Computed values

Q: What does PBE0 give for a neutral missing boron atom (V_B) in SrB₆ in #221 (56-atom cell) (remark: doubtful: the moment doesn't fit the electron count, so bands are partly filled on this k-mesh)?
A: The theoretical HOMO-LUMO gap is 0.000 eV, the net spin magnetization integrated over the cell is 0.744 μ_B and the highest spin magnetic moment among all atomic sites is 0.219 μ_B.

Q: What does GGA-PBEsol give for TiSn₃S₄Se₄ in #8?
A: The theoretical HOMO-LUMO gap is 0.000 eV.

Task: estimate the GFN1-xTB (tight binding) result for GeSi₇ in #115 (under -3% of biaxial strain in the (001) plane).
Answer: theoretical HOMO-LUMO gap 0.000 eV

Task: estimate the r2SCAN+rVV10 result for sulfur-site phosphorus (P_S) (next to 3 W) in WMoS₂Te₂ in #156 (12.5% P).
Answer: theoretical HOMO-LUMO gap 0.000 eV

Task: estimate the HSE result for a neutral iron antisite on the magnesium site (Fe_Mg) in SrMg₂FeH₈ in #164 (36-atom cell).
Answer: theoretical HOMO-LUMO gap 3.086 eV, net spin magnetization integrated over the cell 4 μ_B and highest spin magnetic moment among all atomic sites 3.552 μ_B

Q: What does HSE06@PBE give for gallium-site tin (Sn_Ga) in GaNO₄ in #82 (1 in 4)?
A: The theoretical HOMO-LUMO gap is 1.109 eV, the net spin magnetization integrated over the cell is 1 μ_B and the highest spin magnetic moment among all atomic sites is 0.238 μ_B.

Q: What does HSE give for tellurium-site phosphorus (P_Te) (next to 3 In) in InGaSeTe in #156 (25% P) (remark: doubtful: the step to a band edge, which was taken from another method's bands, may not hold here)?
A: The theoretical HOMO-LUMO gap is 0.000 eV.

Q: What does PBE0 give for tin-site niobium (Nb_Sn) in Cs₂SnBrI₅ in #107 (1 in 4)?
A: The theoretical HOMO-LUMO gap is 1.536 eV, the net spin magnetization integrated over the cell is 1 μ_B and the highest spin magnetic moment among all atomic sites is 0.868 μ_B.